Simulation summary

Within r²SCAN+rVV10, the reaction SiH3Cl(g) → SiH3* + Cl* (dissociative adsorption; SiH3 goes to the Ge rest atom and Cl to the Ge adatom) at an adatom and the nearest rest atom (bare Ge and bare Ge) on adatom-reconstructed clean Ge(111)-2×2 (1.66 nm² cell) is found to have a TS distance between the Si and Ge atoms that become bonded of 2.65 Å, a TS distance between the Cl and Ge atoms that become bonded of 2.63 Å, a TS bond length of the Si–Cl bond that is cleaved of 2.37 Å and a lower bound on the imaginary frequency of the transition state of 133 cm⁻¹.